{"formula": "orthorhombic La5Co2Sn intermetallic", "sg": "Fmmm, no. 69", "case": "Fe(Co), 1 out of 8", "xc": "DFT (PBEsol)", "substitutional energy [eV]": 0.51}
{"formula": "Ti2In2N", "sg": "R-3m", "case": "neutral O interstitial, 35-atom cell, from the pure elements", "xc": "MACE-MPA-0 (machine-learned potential)", "E_form [eV]": -2.76}
{"formula": "Sr2AuN", "sg": "P21/m", "xc": "PET-OMat-S (machine-learned potential)", "bulk elastic modulus [GPa]": 44}
{"formula": "Sn3HgMg4S6Te2", "sg": "I4mm", "xc": "r2SCAN meta-GGA", "crystallographic density Dx [g/cc]": 4.659, "mean distance to the closest neighbouring atom [angstrom]": 2.617, "unit-cell parameter a [angstrom]": 5.537, "cell parameter along the c axis [angstrom]": 25.61, "average nearest-neighbor distance around Hg (CN = 4) [angstrom]": 2.865, "average nearest-neighbor distance around Sn (CN = 4) [angstrom]": 2.845}
{"formula": "triclinic Fe10CoNi intermetallic", "sg": "P-1, no. 2", "xc": "r2SCAN meta-GGA", "ΔHf [eV per atom]": -0.08}
{"formula": "ZrV3Ni8Ga4", "sg": "Pm-3m", "xc": "r2SCAN meta-GGA", "ΔHf [eV per atom]": -0.37}
{"formula": "orthorhombic Ru3GaAl2 intermetallic", "sg": "Cmmm, no. 65", "xc": "vdW-DF-C09", "DOS near EF (about ±0.4 eV) [states/eV per atom]": 0.764}
{"formula": "Ca3MnN3", "sg": "Cmcm", "case": "C substituting for N (5-fold site), 1 in 12", "xc": "HSE06 hybrid DFT", "calculated widest band gap in the vicinity of the Fermi level [eV]": 1.577, "calculated energy of the lowest unoccupied state relative to the highest occupied state [eV]": 1.577, "net spin magnetic moment per cell [Bohr magnetons]": 1, "highest spin moment of any atom [Bohr magnetons]": 1.858}